Within BEEF-vdW, In$_{3}$Ir$_{2}$Ti$_{3}$ (space group P$\bar{6}$2m) is found to have an average DOS within approximately ±0.2 eV of the Fermi level of 0.448 states/eV per atom.
AlCo$_{2}$Ge$_{2}$ (0001) (space group P$\bar{3}$m1) (4.7 Å film) was studied in PBEsol, where its average DOS within approximately ±0.2 eV of the Fermi level equals 0.593 states/eV per atom.
Al$_{4}$Rh$_{3}$ (space group R$\bar{3}$m) was studied in vdW-DF3-opt1, where its average DOS within approximately ±0.2 eV of the Fermi level equals 0.472 states/eV per atom.
CuAu (110) (space group Pm$\bar{3}$m) (10.8 Å film) was studied in r2SCAN, where its average DOS within approximately ±0.2 eV of the Fermi level equals 0.320 states/eV per atom.
disilicon carbide (space group I4$_{1}$/amd) was studied in r²SCAN-L, where its average DOS within approximately ±0.2 eV of the Fermi level equals 0.119 states/eV per atom.
Within LDA, Mo$_{5}$Sc (100) (space group Cmmm) (11.1 Å film) is found to have an average DOS within approximately ±0.2 eV of the Fermi level of 0.843 states/eV per atom.
Ru$_{3}$Cr (10$\bar{1}$0) (space group P6$_{3}$/mmc) (11.5 Å film) was studied in r²SCAN+rVV10, where its average DOS within approximately ±0.2 eV of the Fermi level equals 1.047 states/eV per atom.
Within LDA, Ti$_{3}$AsSe$_{3}$ (11$\bar{2}$0) (space group P6$_{3}$/m) (9.8 Å film) is found to have an average DOS within approximately ±0.2 eV of the Fermi level of 0.637 states/eV per atom.